DFT results

In3GaO6 (R-3), interstitial Ag by a hydrogen-like model (on r2SCAN's band mass) (remark: a hydrogen-like estimate) -> defect donor level below the conduction band edge 0.02 eV
U2C2Se (#15), (100)-oriented surface by r2SCAN+rVV10 -> specific surface energy 1.32 J/m^2